Computed values

* Rh$_2$PtSn (Pmmn, no. 59): DFT (r2SCAN) elastic shear modulus 48 GPa, E-modulus 134 GPa
* BiFe$_2$SbO$_6$ (Cm, no. 8): r²SCAN+U largest local moment 3.77 μB, magnetisation μ$_{0M}$ 0.00 T, energy gain of the FM state over the most stable alternative spin configuration -154 meV per magnetic atom
* TiTaF7 (Pnnm): r²SCAN+U+rVV10 density 5.13 g/cm³, decomposition energy ΔE$_d$ (compound minus competing phases) 65 meV/atom
* Nd$_2$Mn$_2$AlGeSi$_2$ (Amm2, no. 38): DFT (r2SCAN) (remark: 4f moments left out) largest local moment 3.48 μB, magnetisation μ$_{0M}$ 0.00 T, absolute value of the spin polarization at E$_F$ 0.00 %, energy gain of the FM state over the most stable alternative spin configuration -52.9 meV per magnetic atom